When the gas-phase reaction Ni(vtms)(CO)3 → Ni(CO)3 + SiMe3(vinyl) (vtms: vinyltrimethylsilane) is calculated with r2SCAN-D4//PBE0-D3(BJ) (remark: this method missed its lab check), the bond dissociation enthalpy at 298 K is 96.0 kJ/mol.

We ran r2SCAN+rVV10 on a vacuum-separated ZrO$_2$ (111) slab containing 10 cation planes and constructed from the non-centrosymmetric orthorhombic structure (space group Pca2_1) (P ∥ c, F⁻(ads) on the P+ face and substitutional F_O on the P− face, 1 of each per 46 Å² cell) (remark: not checked against measurements) and found that its polar displacement at the film centre normalised to bulk, projected on the bulk polarisation direction is 103 %, its magnitude of the lateral cation–anion polar displacement at the film's mid-thickness is 0.237 Å and its polar displacement Δz (cation minus anion) in the central layers of the slab, toward the positive surface is 0.181 Å.

When anatase TiO$_2$ with 2 O replaced by N and 1 O vacancy per 16 f.u. (cell relaxed to zero stress, most favorable configuration found, in space group Pm) is calculated with DD-PBE0 on r2SCAN+rVV10 geometries (remark: not checked against measurements), the calculated bandgap energy is 3.1 eV.

We ran r2SCAN+rVV10 on a 5-layer stack of GaSe in AbbA CaaC AbbA CaaC AbbA stacking (site order: bottom to top, uppercase = anion) (remark: not checked against measurements) and found that its layer-layer binding energy per vdW interface is 15.04 meV Å⁻², its potential step ΔV (upper minus lower vacuum) is 0.0 mV and its out-of-plane 2D polarisation (positive upwards) is 0.000 pC/m.

When dissociation of adsorbed SiCl$_3$I into SiCl$_3$* and I* on Si-terminated NbSi$_2$(10$\bar{1}$2) is calculated with optB88-vdW//rev-vdW-DF2 (remark: the same calculation in rev-vdW-DF2 missed its lab check), the E$_a$ from the adsorbed reactant is 0.23 eV and the apparent activation barrier, referenced to the gas-phase reactant is -0.40 eV.

We ran harmonic transition-state theory on RPBE//rev-vdW-DF2 on the elementary step *AlH$_2$(Me-amd) → *AlH$_2$ + *Me-amd on the Al/Co termination of CoAl(110) (Me-amd: N,N'-dimethylacetamidinate) (remark: the path may rise further; a much lower path may exist; only an estimate, as no saddle converged) and found that its log10 k$_f$(200 °C) in s⁻¹ is -13.8, its log10 k$_f$(300 °C) in s⁻¹ is -9.7, its log10 k$_f$(400 °C) in s⁻¹ is -6.9, its log10(k$_{rev}$/s⁻¹) at 300 °C, per site at unit coverages is 4.2 and its reactive sticking coefficient at 300 °C (log10) is -3.1.

We ran r2SCAN+rVV10 on rutile TiO2 with 1 Zr for Ti in 8 formula units ((110) film clamped to the lattice of MoO2, space group Cm) (remark: not checked against measurements; for one orientation of the dopants) and found that its fraction of O character at the top of the valence band is 0.93, its fraction of Ti character at the top of the valence band is 0.06, its fractional contribution of titanium to the conduction band edge is 0.86, its fractional contribution of oxygen to the conduction band edge is 0.08 and its fractional contribution of zirconium to the conduction band edge is 0.05.

When gaseous ScCl2(NHMe) (name: dichloro(methylamido)scandium) is calculated with r2SCAN-D4//ωB97X-D3(BJ) (remark: not checked against measurements), the vertical IE is 9.22 eV, the adiabatic ionization energy is 8.50 eV, the vertical first electron affinity is 0.89 eV, the EA (adiabatic) is 1.10 eV and the negative-ion vertical detachment energy is 1.28 eV.

When a step running parallel to [010] on Al-terminated (100) terraces of cubic NiAl intermetallic [Pm$\bar{3}$m, no. 221] ((301) vicinal model, 8.6 Å terrace width, non-reconstructed one-layer step, energetically preferred edge termination in PBEsol halfway between the chemical potential limits, 8-coordinate Al as its lowest-coordinated atom, aluminum deficiency of 0.5 atoms per edge repeat referenced to crystal and terraces) is calculated with PBEsol (remark: such dipoles came out smaller than the few measured ones), the step dipole per period along the edge (positive values lower the work function) is -0.161 D.

We ran a collision-limit estimate on ωB97M-V//PBE0-D3(BJ) with Lindemann falloff on the gas-phase reaction MoO2Br → MoOBr + O (remark: not checked against measurements) and found that its log10 of the upper-bound first-order rate constant (s⁻¹) at 300 °C under 100 Pa of N$_2$ is -39.4.

We ran r²SCAN on am-Ru$_{50}$Ta$_{50}$ (non-spin-polarized, neighbour cutoff = sum of covalent radii + 0.45 Å) (remark: a learned potential made the glass) and found that its average Ru–Ru bond length is 2.87 Å, its average first-shell Ru-Ta distance is 2.83 Å and its average Ta–Ta bond length is 3.15 Å.

We ran r²SCAN on L12 Ru$_3$Nb [Pm$\bar{3}$m, no. 221] (remark: not checked against measurements) and found that its Nb s-orbital share of the PDOS at E$_F$ is 4 %, its Nb p contribution to the projected density of states at the Fermi level is 1 %, its Nb d-orbital share of the PDOS at E$_F$ is 14 %, its Ru s-orbital share of the PDOS at E$_F$ is 4 %, its Ru p contribution to the projected density of states at the Fermi level is 4 % and its Ru d-orbital share of the PDOS at E$_F$ is 75 %.

When an O atom (bonded to 3 In and 1 Zn; 3.85 Å from the defect) at an O vacancy holding one H (charge -1; as H on metal; the missing O was bonded to 4 In; nearest metals In at 1.7 Å, In at 1.9 Å, In at 2.2 Å, In at 3.1 Å and In at 3.7 Å) in amorphous indium gallium zinc oxide with an atomic ratio of In:Ga:Zn = 10:1:1 is calculated with r²SCAN (remark: not checked against measurements; a learned potential made the glass; it may ionize in a larger cell; metals trap two of the electrons, and in HSE06 such forms are almost never as stable as charge +1; without the cell's charged background, about 0.2 eV higher per unit of positive charge; with the core hole its sign may differ), the O 1s binding energy shift in the initial-state approximation, relative to the O mean in the pristine film is 0.17 eV and the initial-state O 1s core-level binding energy shift relative to the same atom in the defect-free structure is 0.00 eV.

When CH2CNC/Ru(0001) is calculated with r2SCAN+rVV10//rev-vdW-DF2 (remark: the same calculation in rev-vdW-DF2 missed its lab check), the formation energy referenced to gas-phase CH$_4$, NH$_3$ and H$_2$ is 4.14 eV.

We ran PBEsol on a random distribution of interstitial oxygen in cubic Ta [Im$\bar{3}$m, no. 229] (12.0 for every 100 atomic sites of the perfect crystal) and found that its closest O···O contact is 2.37 Å, its d$_{min}$(O–Ta) is 1.94 Å and its closest Ta···Ta contact is 2.58 Å.

When the gas-phase dissociative electron attachment e⁻ + AlCl2(hfac) → AlCl2 + hfac⁻ (hfac: hexafluoroacetylacetonato) is calculated with B2GP-PLYP-D3(BJ)//ωB97X-D3(BJ) (remark: not checked against measurements), the E$_{th}$ (thermochemical, 0 K) is 1.90 eV.

We ran ωB97M-V//r2SCAN+rVV10 with a CCSD(T) cluster correction on the reaction Si-H* + SiMe3(OMe) → Si-SiMe3* + MeOH (ligand exchange on a hydrogen-ended surface) on H-terminated Si(100)-(2×1) with one H per dimer atom (in-plane supercell area 1.18 nm²) (remark: not checked against measurements) and found that its adsorption energy before reaction, E(adsorbed) − E(separated) is -0.42 eV, its reaction energy from separated reactants to separated products is 0.60 eV, its pre-desorption reaction energy, from separated reactants to adsorbed products is 0.31 eV and its desorption energy of the gas-phase product is 0.29 eV.

When oxygen vacancy defect in a monoclinic-phase ZrO$_2$(010) capacitor with top and bottom TiN(001) electrodes and 5.5 more oxygen atoms per nm² (2.0 Å from the outermost electrode layer at interface 1, site with 1 Ti + 2 Zr nearest neighbours, areal density 9.2×10¹³ cm⁻²) is calculated with PBEsol (remark: one site in one model; the defect moves or rebonds away from this site; includes another atom's leaving its site; not checked against measurements), the defect formation energy at the electrode Fermi level, referenced to O$_2$ molecules is 1.34 eV, the energy of O uptake by the electrode from this site onto an interior N site, the N relocating towards or into the interface (negative when downhill) is 0.34 eV, the ΔE(O at this site + existing V_N in electrode → O on the N site), negative if downhill is -3.17 eV and the reaction energy for moving this site's oxygen atom to the nearer interface (negative = exothermic) is -0.32 eV.

We ran PBEsol + defect scattering theory on a C interstitial in orthorhombic ZrAl intermetallic [Cmcm, no. 63] (remark: not checked against measurements) and found that its direction-averaged residual resistivity per atomic percent in the dilute limit is 13.0 μΩ cm per at.%.

When TiO$_2$ in its rutile form (coherent (111) epitaxy on WO$_2$, film space group C2/c, axes as in ideal rutile, chosen so that a ≤ b) is calculated with PBEsol on r2SCAN+rVV10 geometries (remark: this method missed its lab check), the ε$_∞$,aa is 6.30, the electronic dielectric constant ε$_∞$ along b is 6.30 and the optical-frequency dielectric constant for E ∥ c is 8.12.

When an O atom (bonded to 1 In, 1 Ga and 1 Zn; 4.00 Å from the defect) at interstitial H (charge +1; as a hydroxyl; nearest metals Ga at 2.3 Å, Zn at 2.5 Å, Zn at 2.7 Å, In at 2.8 Å and In at 3.5 Å) in a-InGaZnO$_4$ model prepared by cooling at 270 K/ps is calculated with HSE06 on r2SCAN geometries (remark: such values missed their lab check; a learned potential made the glass; includes a lasting rearrangement of the glass), the electric quadrupole coupling constant C_Q of the O-17 nucleus is 6.19 MHz.

We ran r²SCAN on Pt substituting for Ga in α-Ga$_2$O$_3$ [R$\bar{3}$c, no. 167] (remark: the spin is unsure) and found that its unpaired-spin count for q = +2 is 1, its unpaired-spin count for q = +1 is 0.0, its unpaired-spin count for q = 0 is 1 and its m$_{loc}$(Pt), q = +2, PAW-sphere projection is 0.34 μ_B.

We ran HSE06 on free-standing BiOCl monolayer with Sn at the Bi site (remark: such sites, shapes and spins missed their lab check) and found that its total spin magnetization for charge state +1 is 0.0 μ_B, its d$_{min}$(Sn–O) in charge state +1 is 2.10 Å, its atomic charge of Sn by Bader partitioning, total charge +1 is 2.42 e, its total spin magnetization for charge state 0 is 1 μ_B, its d$_{min}$(Sn–O) in charge state 0 is 2.16 Å and its atomic charge of Sn by Bader partitioning, total charge 0 is 1.94 e.

When gaseous Te(SH)⁻ (singlet, anion of: (sulfanyl)tellurium) is calculated with ωB97X-D3(BJ), the zero-point vibrational energy (ZPVE) is 0.236 eV.